ordered AlSb0.5As0.5 (I-42d), (110) facet by r2SCAN+rVV10 => ionization energy 5.35 eV
Rb2Te3 (Pnma), (011) surface by r2SCAN+rVV10 => ionization energy 3.73 eV
MgZn2Te3 (Imm2), (010) facet by r2SCAN meta-GGA => ionization energy 5.77 eV
MgZn2Se3 (Cmc21), (100) surface by r2SCAN meta-GGA => ionization energy 6.40 eV
Ba3Ge2B6O16 (P-1), (011) facet by r2SCAN meta-GGA => ionization energy 6.46 eV
NaNdBr4 (P-1), (11-1) facet by r2SCAN meta-GGA (remark: 4f levels left out) => ionization energy 7.35 eV
BaMg2F6 (P4/mmm), (101) surface by r2SCAN meta-GGA => ionization energy 8.62 eV
ZnInGeAs3 (Cm), (010) surface by r2SCAN meta-GGA => ionization energy 5.10 eV
Sr2Ga2TaSbO10 (P-1), (110) facet by r2SCAN meta-GGA => ionization energy 5.95 eV
Ga2TeS2 (I4_1md), (110) facet by r2SCAN meta-GGA => ionization energy 5.73 eV
Dy2O2(SO4) (C2/c), (310) facet by r2SCAN meta-GGA (remark: 4f levels left out) => ionization energy 6.97 eV
ordered Mg0.4Cd0.2Zn0.4Se (Imm2), (010) facet by r2SCAN+rVV10 => ionization energy 6.40 eV
LiGaS2 (Pna2_1), (010) facet by r2SCAN meta-GGA => ionization energy 6.61 eV
Sc2O2S (P-3m1), (01-11) facet by r2SCAN meta-GGA => ionization energy 5.51 eV
AgCu2PS4 (I-42m), (001) surface by r2SCAN meta-GGA => ionization energy 5.20 eV
Na2UO4 (Pbam), (010) surface by r2SCAN meta-GGA => ionization energy 5.27 eV
Bi4Al2S9 (P-3c1), (0001) facet by r2SCAN+rVV10 => ionization energy 4.74 eV
CdGeO3 (C2/c), (010) facet by r2SCAN meta-GGA => ionization energy 7.10 eV
PbLa2Te4 (I-42d), (100) facet by r2SCAN meta-GGA => ionization energy 4.90 eV
SnSb2Te4 (R-3m), (0001) facet by r2SCAN meta-GGA => ionization energy 5.08 eV
RbCd4P3 (R-3m), (10-14) surface by r2SCAN meta-GGA => ionization energy 3.72 eV
wollastonite (CaSiO3) (P-1), (001) facet by r2SCAN meta-GGA => ionization energy 6.09 eV
Cs3IO5 (P4/nmm), (101) facet by r2SCAN meta-GGA => ionization energy 3.41 eV
NbCl4 (C2/m), (001) facet by r2SCAN+rVV10 => ionization energy 6.80 eV
ZnSiAsP (Cc), (010) facet by r2SCAN+rVV10 => ionization energy 5.59 eV
Y3CoO6 (R-3), (21-31) surface, no spin by r2SCAN meta-GGA => ionization energy 4.68 eV
TlGaTe2 (I4/mcm), (110) facet by r2SCAN meta-GGA => ionization energy 4.60 eV
Ca4OF6 (P4_2/nmc), (201) facet by r2SCAN meta-GGA => ionization energy 5.22 eV
YPS (Pnma), (001) facet by r2SCAN meta-GGA => ionization energy 5.69 eV
YMoF6 (R-3), (01-12) facet by r2SCAN meta-GGA => ionization energy 5.51 eV
SrCaMgP2 (Cmc2_1), (130) facet by r2SCAN+rVV10 => ionization energy 3.29 eV
NdScO3 (Pnma), (121) facet by r2SCAN meta-GGA (remark: 4f levels left out) => ionization energy 6.20 eV